First-principles data

single adatom of P on a one-layer-thick MoTe2 sheet by r2SCAN+rVV10 -> distance to the nearest Te atom (at the easiest hop's saddle) 2.51 Å, height above the clean surface's outermost atom (at the easiest hop's saddle) 1.88 Å, Bader charge (at the easiest hop's saddle) -0.26 e, magnitude of its Hirshfeld spin moment (at the easiest hop's saddle) 0.27 μB